First-principles data

| Formula | Symmetry | Theory | Remark | Highest zone-center phonon [cm-1] |
|---|---|---|---|---|
| MgHgS2 | R3m | PET-OMat-S (machine-learned potential) | without LO-TO splitting | 316 |